## InI3 adsorbed on bare Cu(111), coverage 1.14 per nm², intact
rev-vdW-DF2 results
remark: partly dissociated, with a bond stretched by over 18%; at best metastable, as a reacted form is lower in r2SCAN+rVV10
shortest bond from adsorbate I to surface Cu: 2.75 Å